crystal & system & theory & remark & result \\
\hline
N-for-O substitution in amorphous In-Zn oxide with 1 In to every 2 Zn & EF at the CBM, chemical potentials referenced to ½N2 and ½O2 & DFT (r2SCAN) & a learned potential made the glass; not checked against measurements, and a related check on crystals missed & standard deviation of the formation energy over sites, charge state +1 0.39 eV \\
sulfur-doped AlAs (F-43m) with a dopant concentration of 3.4×10²⁰ atoms/cm³ (1.56% of the arsenic replaced) & regularly spaced neutral dopants, constrained to the pristine r2SCAN cell, no SO coupling & TASK on r²SCAN geometries & the same calculation in HSE06 missed its lab check & rigid-band electron optical effective mass of the undoped host at equal carrier density 0.361 m_e; bare plasma energy for the same number of electrons in the rigid bands of the undoped host 1.14 eV \\